Simulation summary

## Li1 N2 Ta1 [R-3m, rhombohedral]
PET-OMat-S (machine-learned potential) results
atomic volume: 13 Å^3/atom

## CaMgTa2N4 [I-4m2]
GGA-PBE results
atomic volume: 11 Å^3/atom

## Cu2FeSiTe4 [Fmm2]
SevenNet-0 (machine-learned potential) results
atomic volume: 27 Å^3/atom

## ordered W0.5Mo0.5O3 [P4mm, tetragonal], +2.4% isotropic strain within the (001) plane
PET-OMat-S (machine-learned potential) results
atomic volume: 15 Å^3/atom